Simulation summary

Formula	System	Functional	Remark	Electric quadrupole coupling constant C_Q of the ²H nucleus [MHz]	η (EFG)
amorphous InGaZnO_x (In/Ga/Zn molar ratio 1/4/1)	H atom (neighbours Ga at 1.60 Å (which has 3 O), In at 2.12 Å (5 O); nearest O at 2.51 and 2.75 Å) at an O vacancy holding one H (charge -1; as H on metal; the missing O was bonded to 1 In, 1 Ga and 1 Zn; nearest metals Ga at 1.7 Å, In at 2.0 Å, Zn at 2.2 Å, Ga at 3.2 Å and Ga at 3.7 Å)	LAK on r2SCAN geometries	such values missed their lab check, which had only other elements; a learned potential made the glass; metals trap two of the electrons, and in HSE06 such forms are almost never as stable as charge +1	0.080	0.10
amorphous InGaZnO_x (In/Ga/Zn molar ratio 5/1/6)	H atom (of a hydroxyl; nearest O at 0.974 and 2.11 Å; its O has Zn at 2.01 Å (which has 4 O), Zn at 2.08 Å (4 O), Zn at 2.14 Å (5 O)) at interstitial H (charge +1; as a hydroxyl; nearest metals Zn at 2.5 Å, Zn at 2.5 Å, Zn at 2.5 Å, Zn at 2.6 Å and Zn at 2.8 Å)	HSE06 on r2SCAN geometries	such values missed their lab check, which had only other elements; a learned potential made the glass; includes a lasting rearrangement of the glass	0.274	0.01